{"compound": "N dangling bond (backed by three Si) with added F near the interface of Si3N4 on Si(111)", "system": "d_int = 5.1 Å (in a-Si3N4, from interface #1)", "method": "DFT-HSE06", "remark": "one site in one model; shallow levels aren't counted; a lower structure may be missing", "stable charge state throughout the Si band gap [e]": 0.00}
{"compound": "H interstitial near the Si(001) interface with Si2N2O", "system": "depth of 4.5 Å in amorphous Si2N2O from interface 2, 1 N neighbor(s) in charge state +1, 1 N neighbor(s) in charge state -1", "method": "TASK", "remark": "one site in one model; shallow levels aren't counted; its depth differs with its charge", "stable charge state throughout the Si band gap [e]": 1}
{"compound": "O vacancy near the interface of HfO2/SiO2 on Si(001) (model 2)", "system": "second SiO2/HfO2 interface (3), 2.4 Å into the amorphous SiO2, at a site bonded to 2 Si", "method": "TASK", "remark": "one site in one model; shallow levels aren't counted", "stable charge state throughout the Si band gap [e]": 0.00}